First-principles data

According to r2SCAN, RbRh(SO<sub>4</sub>)<sub>2</sub> (C2/m) has a per-atom electron population of the occupied Rb(4p) states of 6.0, a barycentre of the filled part of the Rb 4p band referenced to the valence band edge E<sub>v</sub> of -9.14 eV, a per-atom electron population of the occupied Rh(4d) states of 7.3, a barycentre of the filled part of the Rh 4d band referenced to the valence band edge E<sub>v</sub> of -2.15 eV, a per-atom electron population of the occupied S(3p) states of 1.2 and a barycentre of the filled part of the S 3p band referenced to the valence band edge E<sub>v</sub> of -7.44 eV.

At the r2SCAN level, Pd<sub>5</sub>Ag<sub>4</sub>Au (P4/mmm) shows a per-atom electron population of the occupied Pd(4d) states of 9.5, a Pd 4d-band center vs. E<sub>F</sub> (occupied states) of -1.99 eV, a per-atom electron population of the occupied Ag(4d) states of 9.8, an Ag 4d-band center vs. E<sub>F</sub> (occupied states) of -4.31 eV, a per-atom electron population of the occupied Au(5d) states of 9.7 and an Au 5d-band center vs. E<sub>F</sub> (occupied states) of -4.07 eV.

According to r2SCAN, MgPd<sub>3</sub>Sb<sub>2</sub> (C2/m) has a per-atom electron population of the occupied Pd(4d) states of 9.4, a Pd 4d-band center vs. E<sub>F</sub> (occupied states) of -3.40 eV, a per-atom electron population of the occupied Sb(5s) states of 1.7, a Sb 5s-band center vs. E<sub>F</sub> (occupied states) of -9.91 eV, a per-atom electron population of the occupied Sb(5p) states of 3.5 and a Sb 5p-band center vs. E<sub>F</sub> (occupied states) of -3.93 eV.

According to r2SCAN+rVV10, RaMnSbF (P4/nmm) has a per-atom electron population of the occupied Mn(3d) states of 5.5, a barycentre of the filled part of the Mn 3d band referenced to the valence band edge E<sub>v</sub> of -3.11 eV, a per-atom electron population of the occupied Sb(5s) states of 1.8, a barycentre of the filled part of the Sb 5s band referenced to the valence band edge E<sub>v</sub> of -8.95 eV, a per-atom electron population of the occupied Sb(5p) states of 4.6 and a barycentre of the filled part of the Sb 5p band referenced to the valence band edge E<sub>v</sub> of -1.99 eV.

At the r2SCAN+rVV10 level, C<sub>7</sub>H<sub>14</sub>ClNS<sub>2</sub>Sn (P-1) shows a per-atom electron population of the occupied N(2p) states of 3.2, a barycentre of the filled part of the N 2p band referenced to the valence band edge E<sub>v</sub> of -5.38 eV, a per-atom electron population of the occupied H(1s) states of 0.7, a barycentre of the filled part of the H 1s band referenced to the valence band edge E<sub>v</sub> of -5.06 eV, a per-atom electron population of the occupied Sn(5s) states of 1.1 and a barycentre of the filled part of the Sn 5s band referenced to the valence band edge E<sub>v</sub> of -6.77 eV.

According to r2SCAN, UCu2Ge2 (I4/mmm) has a per-atom electron population of the occupied Ge(4s) states of 1.3, a Ge 4s-band center vs. E<sub>F</sub> (occupied states) of -9.33 eV, a per-atom electron population of the occupied Ge(4p) states of 3.1 and a Ge 4p-band center vs. E<sub>F</sub> (occupied states) of -3.51 eV.

At the r2SCAN+U level, Li4Mn3Sb(PO4)4 (P1) shows a per-atom electron population of the occupied P(3p) states of 1.1, a barycentre of the filled part of the P 3p band referenced to the valence band edge E<sub>v</sub> of -7.01 eV, a per-atom electron population of the occupied O(2p) states of 5.1 and a barycentre of the filled part of the O 2p band referenced to the valence band edge E<sub>v</sub> of -4.78 eV.

At the r2SCAN+rVV10 level, C<sub>6</sub>H<sub>8</sub>N<sub>4</sub>O<sub>2</sub> (P2<sub>1</sub>/c) shows a per-atom electron population of the occupied N(2p) states of 4.0 and a barycentre of the filled part of the N 2p band referenced to the valence band edge E<sub>v</sub> of -6.62 eV.

At the r2SCAN level, Li<sub>4</sub>MoO<sub>5</sub> (P-1) shows a per-atom electron population of the occupied Mo(4d) states of 3.4, a barycentre of the filled part of the Mo 4d band referenced to the valence band edge E<sub>v</sub> of -4.21 eV, a per-atom electron population of the occupied O(2p) states of 5.0 and a barycentre of the filled part of the O 2p band referenced to the valence band edge E<sub>v</sub> of -2.01 eV.

At the r2SCAN+rVV10 level, C<sub>10</sub>H<sub>4</sub>Fe<sub>2</sub>O<sub>7</sub>S (P-1) shows a per-atom electron population of the occupied Fe(3d) states of 6.8, a barycentre of the filled part of the Fe 3d band referenced to the valence band edge E<sub>v</sub> of -1.88 eV, a per-atom electron population of the occupied H(1s) states of 0.6, a barycentre of the filled part of the H 1s band referenced to the valence band edge E<sub>v</sub> of -4.69 eV, a per-atom electron population of the occupied C(2p) states of 2.4 and a barycentre of the filled part of the C 2p band referenced to the valence band edge E<sub>v</sub> of -5.27 eV.

At the r2SCAN level, V<sub>5</sub>Mo<sub>3</sub> (Cmmm) shows a per-atom electron population of the occupied V(3d) states of 3.9, a V 3d-band center vs. E<sub>F</sub> (occupied states) of -1.46 eV, a per-atom electron population of the occupied Mo(4d) states of 5.4 and a Mo 4d-band center vs. E<sub>F</sub> (occupied states) of -2.31 eV.

At the r2SCAN level, YScPd<sub>2</sub>Ga<sub>2</sub> (P-3m1) shows a per-atom electron population of the occupied Ga(4s) states of 1.2, a Ga 4s-band center vs. E<sub>F</sub> (occupied states) of -6.54 eV, a per-atom electron population of the occupied Ga(4p) states of 2.4 and a Ga 4p-band center vs. E<sub>F</sub> (occupied states) of -2.38 eV.

According to r2SCAN, Sr2Pd4Zn3In (P-4m2) has a per-atom electron population of the occupied Pd(4d) states of 9.6, a Pd 4d-band center vs. E<sub>F</sub> (occupied states) of -3.05 eV, a per-atom electron population of the occupied Zn(3d) states of 10, a Zn 3d-band center vs. E<sub>F</sub> (occupied states) of -7.28 eV, a per-atom electron population of the occupied In(5s) states of 1.5 and an In 5s-band center vs. E<sub>F</sub> (occupied states) of -5.59 eV.

According to r2SCAN, Hf<sub>5</sub>Rh<sub>6</sub>Au (Immm) has a per-atom electron population of the occupied Hf(5d) states of 2.8, a Hf 5d-band center vs. E<sub>F</sub> (occupied states) of -3.39 eV, a per-atom electron population of the occupied Rh(4d) states of 8.3, a Rh 4d-band center vs. E<sub>F</sub> (occupied states) of -3.27 eV, a per-atom electron population of the occupied Au(5d) states of 9.6 and an Au 5d-band center vs. E<sub>F</sub> (occupied states) of -5.29 eV.

According to r2SCAN+rVV10, La<sub>8</sub>As<sub>3</sub>NTe<sub>4</sub> (R-3m) has a per-atom electron population of the occupied As(4p) states of 3.7, an As 4p-band center vs. E<sub>F</sub> (occupied states) of -2.56 eV, a per-atom electron population of the occupied N(2p) states of 4.0, a N 2p-band center vs. E<sub>F</sub> (occupied states) of -2.70 eV, a per-atom electron population of the occupied Te(5s) states of 1.6 and a Te 5s-band center vs. E<sub>F</sub> (occupied states) of -11.73 eV.

At the r2SCAN level, Sm<sub>3</sub>Ni<sub>6</sub>Ga<sub>2</sub> (Im-3m) shows a per-atom electron population of the occupied Sm(5d) states of 2.4, a Sm 5d-band center vs. E<sub>F</sub> (occupied states) of -2.45 eV, a per-atom electron population of the occupied Ni(3d) states of 8.9, a Ni 3d-band center vs. E<sub>F</sub> (occupied states) of -2.00 eV, a per-atom electron population of the occupied Ga(4s) states of 1.2 and a Ga 4s-band center vs. E<sub>F</sub> (occupied states) of -7.28 eV.

At the r2SCAN level, Y3InN (Pm-3m) shows a per-atom electron population of the occupied Y(4d) states of 1.9, an Y 4d-band center vs. E<sub>F</sub> (occupied states) of -2.36 eV, a per-atom electron population of the occupied In(5s) states of 1.1, an In 5s-band center vs. E<sub>F</sub> (occupied states) of -6.07 eV, a per-atom electron population of the occupied In(5p) states of 2.6 and an In 5p-band center vs. E<sub>F</sub> (occupied states) of -1.89 eV.

According to r2SCAN, Sc<sub>5</sub>TeSe<sub>4</sub> (Immm) has a per-atom electron population of the occupied Se(4p) states of 4.8 and a Se 4p-band center vs. E<sub>F</sub> (occupied states) of -5.29 eV.

At the r2SCAN level, RbBa(NH<sub>2</sub>)<sub>3</sub> (C2/c) shows a per-atom electron population of the occupied H(1s) states of 0.4 and a barycentre of the filled part of the H 1s band referenced to the valence band edge E<sub>v</sub> of -5.65 eV.

At the r2SCAN level, Y<sub>2</sub>Pd<sub>3</sub>AlGe<sub>4</sub> (P-4m2) shows a per-atom electron population of the occupied Ge(4s) states of 1.3, a Ge 4s-band center vs. E<sub>F</sub> (occupied states) of -9.17 eV, a per-atom electron population of the occupied Ge(4p) states of 2.9 and a Ge 4p-band center vs. E<sub>F</sub> (occupied states) of -3.62 eV.

At the r2SCAN level, Fe<sub>3</sub>Au<sub>2</sub> (I4/mmm) shows a per-atom electron population of the occupied Fe(3d) states of 6.7, a Fe 3d-band center vs. E<sub>F</sub> (occupied states) of -2.92 eV, a per-atom electron population of the occupied Au(5d) states of 9.7 and an Au 5d-band center vs. E<sub>F</sub> (occupied states) of -4.90 eV.

At the r2SCAN+U level, AcCrOsO<sub>6</sub> (P312) shows a per-atom electron population of the occupied Os(5d) states of 5.1, an Os 5d-band center vs. E<sub>F</sub> (occupied states) of -5.30 eV, a per-atom electron population of the occupied O(2p) states of 4.8 and an O 2p-band center vs. E<sub>F</sub> (occupied states) of -4.08 eV.

According to r2SCAN+U+rVV10, Ni(UO<sub>2</sub>)<sub>2</sub>(PO<sub>4</sub>)<sub>2</sub>·12H<sub>2</sub>O (P-1) has a per-atom electron population of the occupied Ni(3d) states of 8.2, a barycentre of the filled part of the Ni 3d band referenced to the valence band edge E<sub>v</sub> of -1.58 eV, a per-atom electron population of the occupied U(6d) states of 1.7, a barycentre of the filled part of the U 6d band referenced to the valence band edge E<sub>v</sub> of -3.59 eV, a per-atom electron population of the occupied U(5f) states of 2.6 and a barycentre of the filled part of the U 5f band referenced to the valence band edge E<sub>v</sub> of -1.88 eV.

According to r2SCAN, LiGa<sub>2</sub>NbO<sub>6</sub> (C2/c) has a per-atom electron population of the occupied O(2p) states of 4.9 and a barycentre of the filled part of the O 2p band referenced to the valence band edge E<sub>v</sub> of -2.19 eV.